r²SCAN+rVV10 gives monoclinic (P21/c) ZrO2 with Mo on 6.25% of the cation sites and compensating vacancies on 3.12% of the cation sites (stress-free, one quasi-random Zr29Mo2O64 cell) a mean atomic charge of Mo from Bader analysis of 2.83 e, a mean atomic charge of Zr from Bader analysis of 2.68 e and a mean atomic charge of O from Bader analysis of -1.30 e.